First-principles data

According to DFT-r2SCAN, an O atom (bonded to 1 In and 2 Ga; 2.72 Å from the defect) at interstitial H (charge +1; as a hydroxyl; nearest metals In at 2.7 Å, In at 2.7 Å, Ga at 2.9 Å, In at 3.6 Å and Ga at 4.0 Å) in amorphous InGaZnO4 with a low mass density of 5.53 g cm⁻³ (remark: such values missed their lab check; a learned potential made the glass) has an oxygen-17 quadrupolar coupling C_Q of -5.00 MHz and a quadrupolar asymmetry of 0.87.